Relaxed structures from a DFT study of Na on Cd's site at the Cd core of the 30° Shockley partial in CdTe (F-43m)

They can include metastable forms and reference structures, such as a clean host or a free molecule. Learned potentials proposed many of the starting structures, and made any amorphous part.

The defect in the dipole's cell (Cd287NaTe288, charge -1), relaxed in r2SCAN:
576
Lattice="24.8616 -22.7179 1.0841 23.4425 22.7179 -1.3517 0 0 18.5481" pbc="T T T"
Cd 33.178 11.868 -0.669
Te 30.517 10.883 -0.552
Cd 17.078 11.767 -0.551
Te 19.808 7.062 -0.487
Cd 30.551 8.053 -0.52
Te 22.473 10.849 -0.489
Cd 25.15 11.804 -0.489
Te 17.112 14.627 -0.55
Te 25.167 14.645 -0.468
Cd 19.804 15.559 -0.479
Cd 27.846 15.614 -0.51
Te 27.888 7.088 -0.449
Cd 22.485 8.003 -0.445
Te 19.872 18.407 -0.405
Te 27.892 18.448 -0.428
Cd 22.565 19.374 -0.381
Cd 27.97 4.253 -0.342
Te 30.936 -0.482 -0.099
Cd 17.447 0.377 -0.053
Cd 25.523 0.472 -0.128
Cd 33.599 0.512 -0.002
Te 20.356 -4.248 0.127
Cd 23.015 -3.307 0.062
Cd 31.105 -3.32 0.119
Te 36.649 -4.173 0.245
Te 17.764 -8.035 0.341
Cd 36.598 -7.035 0.331
Cd 15.042 -3.246 0.341
Cd 12.415 -7.078 0.609
Cd 39.39 -3.247 0.591
Te 9.735 -8.034 0.726
Te 12.397 -4.281 0.685
Cd 7.132 -3.28 0.843
Te 47.608 -0.5 0.841
Te 39.482 -0.433 0.793
Cd 44.96 0.463 0.889
Te 7.231 -0.447 0.96
Cd 4.596 0.504 1.079
Te 4.868 3.338 1.318
Cd 7.591 4.258 1.332
Cd 39.818 4.371 1.33
Te 7.652 7.111 1.439
Te 39.931 7.181 1.402
Te 13.116 3.181 1.616
Te 37.232 3.354 1.596
Cd 10.369 7.986 1.553
Cd 34.544 8.127 1.632
Te 34.528 10.942 1.641
Cd 13.063 11.802 1.643
Te 15.758 7.04 1.737
Cd 15.774 4.172 1.786
Te 31.905 7.104 1.79
Cd 18.437 7.981 1.824
Te 18.436 10.839 1.775
Te 26.501 10.867 1.828
Cd 21.119 11.779 1.828
Cd 29.173 11.832 1.77
Te 21.147 14.628 1.841
Te 29.177 14.663 1.801
Te 21.265 3.305 1.941
Cd 31.967 4.271 1.896
Te 23.857 7.082 1.88
Cd 26.529 8.029 1.866
Cd 23.831 15.585 1.855
Te 23.889 18.427 1.933
Cd 26.575 19.403 1.9
Cd 13.594 0.309 1.987
Te 29.32 3.294 1.981
Cd 23.933 4.241 1.977
Te 26.878 -0.485 2.198
Cd 21.51 0.476 2.179
Cd 29.537 0.463 2.182
Te 18.872 -0.483 2.26
Te 34.974 -0.449 2.274
Cd 24.391 -18.446 2.43
Te 24.38 -4.252 2.384
Te 32.475 -4.28 2.444
Cd 27.052 -3.319 2.377
Te 21.712 -19.424 2.498
Te 24.469 -15.608 2.521
Cd 27.154 -14.657 2.496
Te 27.171 -11.815 2.521
Cd 29.859 -10.885 2.538
Te 21.781 -8.025 2.54
Te 29.843 -8.039 2.496
Cd 24.453 -7.085 2.483
Cd 32.533 -7.128 2.55
Cd 19.006 -3.307 2.452
Cd 35.126 -3.257 2.47
Cd 19.168 -14.62 2.612
Te 35.242 -11.863 2.622
Cd 21.818 -10.853 2.564
Te 16.369 -4.286 2.625
Te 19.145 -11.799 2.661
Te 37.936 -8.045 2.657
Cd 16.418 -7.096 2.668
Cd 13.77 -10.855 2.843
Cd 40.627 -7.132 2.846
Te 13.752 -8.042 2.909
Te 40.683 -4.273 2.92
Na 37.656 0.693 2.897
Cd 43.396 -3.387 3.004
Cd 11.122 -3.279 3.031
Cd 41.047 0.459 2.983
Cd 8.409 -7.077 3.053
Te 8.437 -4.257 3.142
Te 43.641 -0.539 3.209
Te 11.187 -0.474 3.327
Cd 8.578 0.537 3.26
Te 3.268 -0.472 3.393
Cd 0.62 0.485 3.443
Te 41.169 3.27 3.58
Te 8.946 3.347 3.658
Cd 38.576 8.114 3.72
Cd 35.907 4.412 3.813
Cd 11.717 4.181 3.864
Te 11.698 7.049 3.896
Te 35.894 7.215 3.946
Te 14.401 10.835 3.975
Cd 33.178 11.872 3.968
Te 17.21 3.284 4.149
Cd 14.394 7.961 4.05
Cd 30.55 8.055 4.103
Te 22.475 10.854 4.15
Te 30.517 10.885 4.084
Cd 17.083 11.776 4.088
Cd 25.153 11.806 4.148
Te 17.113 14.636 4.083
Cd 27.848 15.615 4.127
Te 33.322 3.308 4.209
Cd 19.879 4.226 4.249
Te 19.813 7.074 4.156
Te 27.887 7.088 4.185
Cd 22.491 8.009 4.194
Te 25.169 14.646 4.169
Cd 19.807 15.558 4.163
Te 19.876 18.408 4.241
Te 27.894 18.449 4.207
Te 25.305 3.302 4.307
Cd 27.963 4.253 4.284
Cd 22.568 19.377 4.259
Cd 33.466 0.46 4.438
Te 14.904 -0.503 4.497
Te 22.873 -0.477 4.507
Te 30.837 -0.505 4.547
Cd 25.526 0.472 4.504
Cd 17.524 0.473 4.582
Te 25.708 -19.399 4.745
Cd 28.405 -18.44 4.727
Te 28.413 -4.264 4.709
Cd 23.023 -3.308 4.699
Cd 31.096 -3.339 4.739
Cd 20.387 -18.448 4.811
Te 28.488 -15.596 4.812
Cd 23.141 -14.654 4.843
Cd 31.188 -14.668 4.846
Cd 25.826 -10.873 4.839
Te 25.801 -8.034 4.806
Cd 28.48 -7.104 4.807
Te 20.367 -4.258 4.77
Te 36.592 -4.192 4.826
Te 20.464 -15.616 4.921
Te 23.147 -11.818 4.879
Te 31.211 -11.816 4.861
Cd 33.913 -10.909 4.942
Te 33.913 -8.044 4.879
Cd 20.43 -7.084 4.863
Cd 15.026 -3.282 4.942
Cd 17.798 -10.861 4.987
Te 17.769 -8.043 4.982
Cd 36.592 -7.065 4.955
Te 15.119 -11.788 5.15
Cd 12.418 -7.088 5.245
Cd 39.292 -3.348 5.226
Te 12.394 -4.281 5.344
Te 9.734 -8.029 5.366
Te 39.547 -0.454 5.444
Cd 7.136 -3.285 5.472
Te 47.581 -0.495 5.486
Cd 44.937 0.485 5.549
Te 7.249 -0.45 5.585
Cd 4.611 0.505 5.717
Cd 12.495 0.304 5.826
Cd 39.938 4.336 5.916
Te 4.88 3.337 5.956
Cd 7.608 4.252 5.991
Te 39.919 7.15 6.021
Te 7.658 7.107 6.085
Te 13.033 3.172 6.183
Te 37.227 3.507 6.237
Cd 10.379 7.966 6.236
Cd 34.529 8.129 6.264
Te 34.527 10.943 6.279
Cd 13.059 11.805 6.28
Cd 37.214 0.751 6.389
Cd 15.743 4.079 6.443
Te 15.735 6.977 6.377
Te 31.893 7.112 6.427
Te 18.428 10.82 6.411
Cd 29.173 11.829 6.407
Te 29.175 14.659 6.438
Cd 31.954 4.283 6.487
Te 23.861 7.082 6.517
Cd 18.404 7.956 6.464
Cd 26.531 8.029 6.501
Te 26.501 10.866 6.465
Cd 21.11 11.768 6.466
Te 21.146 14.619 6.481
Cd 23.829 15.582 6.491
Cd 26.58 19.401 6.537
Te 21.273 3.303 6.584
Te 29.313 3.303 6.616
Cd 23.938 4.242 6.616
Te 23.893 18.425 6.57
Te 26.857 -0.487 6.846
Cd 21.52 0.473 6.813
Cd 29.504 0.479 6.846
Te 18.883 -0.477 6.892
Te 34.831 -0.512 6.873
Te 24.378 -4.254 7.027
Cd 27.048 -3.321 7.017
Te 21.7 -19.407 7.129
Cd 24.387 -18.442 7.066
Cd 27.152 -14.654 7.131
Te 29.847 -8.032 7.131
Cd 24.449 -7.089 7.122
Te 32.49 -4.259 7.079
Cd 35.19 -3.368 7.131
Cd 18.991 -3.306 7.073
Te 24.466 -15.605 7.157
Cd 19.157 -14.631 7.245
Te 27.172 -11.811 7.157
Cd 21.814 -10.86 7.201
Cd 29.86 -10.88 7.173
Te 21.778 -8.03 7.182
Cd 32.535 -7.116 7.181
Te 35.244 -11.876 7.272
Te 19.14 -11.809 7.298
Te 37.934 -8.041 7.292
Cd 16.418 -7.082 7.297
Te 16.356 -4.275 7.256
Cd 13.768 -10.851 7.479
Te 13.754 -8.04 7.549
Cd 40.628 -7.133 7.478
Te 40.675 -4.264 7.541
Cd 43.393 -3.364 7.634
Cd 8.405 -7.078 7.695
Cd 11.083 -3.219 7.661
Te 8.423 -4.261 7.782
Te 43.559 -0.511 7.834
Cd 40.95 0.534 7.803
Cd 8.646 0.43 7.899
Te 3.268 -0.473 8.022
Cd 0.619 0.484 8.075
Te 11.234 -0.487 8.153
Te 41.171 3.326 8.245
Te 8.93 3.285 8.307
Cd 38.589 8.102 8.352
Cd 11.702 4.039 8.522
Te 11.707 6.956 8.549
Cd 35.855 4.414 8.579
Te 35.898 7.213 8.571
Te 14.396 10.826 8.607
Cd 33.177 11.87 8.607
Cd 14.376 7.95 8.673
Cd 30.543 8.057 8.747
Te 30.516 10.886 8.723
Cd 17.078 11.772 8.719
Te 17.109 14.636 8.715
Te 17.198 3.233 8.793
Te 33.282 3.32 8.838
Te 19.809 7.061 8.786
Te 27.883 7.092 8.826
Cd 22.485 8.002 8.828
Te 22.474 10.848 8.786
Cd 25.151 11.803 8.784
Te 25.169 14.643 8.806
Cd 19.803 15.565 8.795
Cd 27.847 15.613 8.764
Te 27.894 18.447 8.846
Te 25.306 3.302 8.948
Cd 19.851 4.209 8.878
Cd 27.962 4.259 8.926
Te 19.867 18.417 8.869
Cd 22.564 19.379 8.891
Te 14.865 -0.555 8.964
Te 22.862 -0.477 9.153
Te 30.863 -0.505 9.173
Cd 17.449 0.377 9.221
Cd 25.512 0.472 9.155
Cd 33.477 0.515 9.178
Te 28.421 -4.26 9.346
Cd 23.013 -3.309 9.338
Te 25.705 -19.399 9.378
Cd 28.403 -18.441 9.357
Te 28.482 -15.596 9.447
Te 25.805 -8.031 9.443
Cd 28.485 -7.103 9.445
Te 20.354 -4.251 9.402
Cd 31.103 -3.345 9.386
Cd 20.416 -18.434 9.462
Cd 31.179 -14.662 9.479
Cd 23.143 -14.649 9.481
Te 23.15 -11.814 9.517
Te 31.208 -11.81 9.496
Cd 25.83 -10.87 9.477
Te 33.908 -8.032 9.515
Cd 20.424 -7.076 9.5
Te 36.612 -4.208 9.494
Te 20.462 -15.605 9.559
Cd 17.796 -10.858 9.622
Cd 33.906 -10.895 9.572
Te 17.762 -8.04 9.615
Cd 36.595 -7.089 9.602
Cd 15.043 -3.247 9.616
Te 15.12 -11.799 9.781
Cd 12.415 -7.078 9.884
Cd 39.32 -3.371 9.874
Te 9.735 -8.033 10.003
Te 12.398 -4.281 9.96
Cd 7.134 -3.28 10.117
Te 39.574 -0.488 10.135
Te 47.568 -0.492 10.112
Te 7.234 -0.447 10.233
Cd 44.916 0.473 10.164
Cd 4.599 0.505 10.352
Te 4.869 3.339 10.592
Cd 7.592 4.259 10.606
Cd 39.937 4.375 10.589
Te 7.652 7.112 10.713
Te 39.92 7.179 10.671
Cd 10.369 7.986 10.828
Cd 37.218 0.76 10.851
Te 13.117 3.181 10.89
Te 37.237 3.516 10.902
Cd 34.539 8.123 10.905
Te 34.53 10.936 10.915
Cd 13.065 11.795 10.919
Te 15.758 7.041 11.01
Te 18.436 10.841 11.044
Cd 29.171 11.833 11.046
Cd 15.775 4.173 11.06
Te 31.898 7.115 11.064
Cd 18.437 7.982 11.096
Cd 26.525 8.032 11.142
Te 26.499 10.868 11.104
Cd 21.118 11.781 11.1
Te 21.147 14.63 11.112
Te 29.177 14.663 11.076
Cd 23.831 15.586 11.126
Te 21.264 3.305 11.216
Cd 31.945 4.291 11.154
Te 23.855 7.082 11.155
Te 23.889 18.429 11.202
Cd 26.575 19.404 11.171
Cd 13.595 0.309 11.261
Te 29.311 3.297 11.254
Cd 23.931 4.241 11.253
Te 18.871 -0.484 11.536
Te 26.873 -0.486 11.481
Te 34.863 -0.498 11.509
Cd 21.508 0.476 11.459
Cd 29.524 0.471 11.482
Cd 24.39 -18.442 11.704
Te 24.382 -4.252 11.66
Te 32.493 -4.26 11.724
Cd 19.005 -3.309 11.727
Cd 27.054 -3.32 11.656
Te 21.705 -19.417 11.772
Te 24.465 -15.604 11.794
Cd 27.152 -14.654 11.77
Te 27.173 -11.81 11.795
Cd 21.817 -10.854 11.839
Cd 29.861 -10.879 11.814
Te 21.781 -8.026 11.815
Te 29.849 -8.03 11.771
Cd 24.452 -7.086 11.759
Cd 32.539 -7.119 11.83
Cd 35.187 -3.364 11.784
Cd 19.165 -14.619 11.889
Te 35.241 -11.863 11.897
Te 19.141 -11.8 11.935
Te 37.939 -8.05 11.937
Cd 16.418 -7.099 11.942
Te 16.369 -4.289 11.899
Cd 13.772 -10.862 12.114
Cd 40.634 -7.142 12.121
Te 13.752 -8.049 12.182
Te 40.686 -4.276 12.192
Cd 8.408 -7.076 12.329
Cd 43.401 -3.36 12.277
Cd 11.122 -3.278 12.305
Te 8.437 -4.256 12.417
Te 43.576 -0.509 12.475
Cd 8.579 0.538 12.533
Cd 40.956 0.52 12.486
Te 11.187 -0.474 12.6
Te 3.263 -0.471 12.659
Cd 0.615 0.486 12.7
Te 8.947 3.348 12.932
Te 41.172 3.323 12.891
Cd 38.586 8.108 13.015
Cd 11.717 4.181 13.138
Te 11.698 7.049 13.17
Te 35.9 7.204 13.212
Cd 33.179 11.871 13.242
Cd 35.865 4.401 13.262
Cd 14.394 7.961 13.325
Te 14.401 10.835 13.253
Te 17.21 3.285 13.423
Te 19.811 7.075 13.43
Cd 30.544 8.058 13.388
Te 22.473 10.855 13.423
Te 30.517 10.886 13.358
Cd 17.085 11.771 13.36
Cd 25.151 11.808 13.423
Te 17.116 14.63 13.357
Te 25.167 14.647 13.442
Cd 19.807 15.564 13.433
Cd 27.846 15.616 13.401
Te 33.285 3.318 13.483
Cd 19.879 4.227 13.524
Te 27.885 7.09 13.461
Cd 22.489 8.01 13.47
Te 19.874 18.414 13.507
Te 27.892 18.45 13.48
Cd 22.567 19.378 13.529
Te 25.304 3.302 13.583
Cd 27.961 4.256 13.567
Te 14.903 -0.504 13.771
Te 22.876 -0.475 13.785
Te 30.882 -0.5 13.809
Cd 25.529 0.473 13.793
Cd 33.503 0.516 13.839
Cd 17.523 0.474 13.857
Te 25.706 -19.398 14.016
Cd 28.403 -18.438 13.999
Te 20.368 -4.258 14.044
Te 28.427 -4.255 13.984
Cd 23.023 -3.306 13.974
Cd 31.111 -3.339 14.037
Cd 20.413 -18.434 14.102
Te 28.487 -15.594 14.085
Cd 31.188 -14.666 14.12
Cd 23.143 -14.647 14.12
Te 31.212 -11.813 14.135
Cd 25.83 -10.867 14.114
Te 25.807 -8.028 14.08
Cd 20.43 -7.083 14.138
Cd 28.487 -7.097 14.084
Te 36.617 -4.2 14.136
Te 20.464 -15.604 14.2
Te 23.151 -11.811 14.154
Cd 33.913 -10.907 14.217
Te 33.914 -8.039 14.157
Cd 36.598 -7.079 14.242
Cd 15.026 -3.283 14.216
Cd 17.798 -10.862 14.265
Te 17.768 -8.044 14.256
Te 15.119 -11.795 14.424
Cd 12.418 -7.09 14.518
Cd 39.328 -3.353 14.52
Te 9.734 -8.031 14.639
Te 12.393 -4.283 14.618
Cd 7.134 -3.284 14.746
Te 47.591 -0.495 14.745
Te 39.609 -0.489 14.813
Cd 44.946 0.482 14.791
Te 7.247 -0.45 14.856
Cd 4.609 0.506 14.984
Cd 12.494 0.304 15.1
Te 4.879 3.338 15.227
Cd 7.607 4.252 15.264
Cd 39.947 4.355 15.254
Te 39.924 7.168 15.317
Te 7.657 7.107 15.358
Te 13.032 3.171 15.457
Cd 10.379 7.966 15.51
Cd 34.538 8.124 15.543
Te 34.529 10.939 15.549
Cd 37.262 0.755 15.582
Te 37.246 3.517 15.57
Cd 13.058 11.806 15.558
Cd 15.742 4.078 15.718
Te 15.735 6.976 15.652
Te 31.898 7.111 15.7
Cd 18.404 7.956 15.738
Te 18.427 10.82 15.686
Te 26.5 10.867 15.74
Cd 21.108 11.769 15.74
Cd 29.172 11.829 15.684
Te 29.173 14.66 15.712
Cd 31.947 4.285 15.808
Te 23.86 7.083 15.792
Cd 26.531 8.03 15.78
Te 21.144 14.62 15.751
Cd 23.827 15.583 15.765
Te 23.89 18.425 15.841
Cd 26.577 19.402 15.81
Te 21.273 3.305 15.858
Te 29.312 3.293 15.89
Cd 23.939 4.244 15.893
Te 26.89 -0.481 16.119
Cd 21.519 0.475 16.088
Cd 29.551 0.467 16.134
Te 18.882 -0.476 16.167
Te 34.877 -0.493 16.156
Cd 24.387 -18.44 16.34
Te 24.383 -4.249 16.299
Cd 18.991 -3.305 16.346
Cd 27.053 -3.316 16.293
Te 21.705 -19.41 16.413
Te 24.469 -15.602 16.43
Cd 27.155 -14.65 16.405
Te 27.176 -11.807 16.431
Cd 29.863 -10.874 16.449
Te 29.854 -8.026 16.407
Cd 24.453 -7.084 16.397
Te 32.508 -4.25 16.366
Cd 19.163 -14.622 16.533
Te 35.243 -11.877 16.545
Cd 21.818 -10.854 16.478
Te 21.782 -8.025 16.456
Cd 32.541 -7.105 16.465
Te 16.356 -4.275 16.53
Cd 35.213 -3.355 16.451
Te 19.144 -11.801 16.576
Te 37.933 -8.043 16.58
Cd 16.418 -7.081 16.572
Cd 13.77 -10.852 16.754
Te 13.754 -8.04 16.821
Cd 40.632 -7.149 16.759
Te 40.692 -4.292 16.827
Cd 43.394 -3.362 16.911
Cd 11.081 -3.22 16.934
Cd 8.403 -7.078 16.968
Te 8.421 -4.261 17.055
Te 43.636 -0.519 17.102
Cd 8.642 0.43 17.173
Cd 41.021 0.494 17.18
Te 3.273 -0.473 17.292
Cd 0.624 0.485 17.339
Te 11.231 -0.488 17.426
Te 8.928 3.284 17.58
Te 41.176 3.32 17.559
Cd 38.582 8.112 17.652
Cd 11.7 4.038 17.796
Te 11.706 6.954 17.823
Te 35.897 7.214 17.848
Cd 14.375 7.949 17.948
Te 14.395 10.823 17.883
Cd 35.879 4.41 17.95
Te 17.198 3.233 18.067
Te 33.291 3.312 18.119
Te 14.863 -0.554 18.237
Te 25.31 3.302 18.221
Cd 19.851 4.21 18.152
Te 22.87 -0.475 18.423
Cd 28.404 -18.44 18.63
Te 28.426 -4.253 18.617
Te 25.707 -19.399 18.651
Cd 20.397 -18.438 18.745
Te 28.485 -15.595 18.72
Te 25.81 -8.027 18.716
Cd 28.49 -7.095 18.719
Te 20.474 -15.606 18.836
Cd 31.181 -14.66 18.752
Cd 23.15 -14.647 18.756
Te 23.155 -11.812 18.791
Te 31.212 -11.808 18.77
Cd 25.833 -10.866 18.751
Cd 33.91 -10.888 18.846
Te 33.92 -8.027 18.789
Cd 20.426 -7.073 18.775
Cd 17.797 -10.854 18.9
Te 15.12 -11.788 19.059
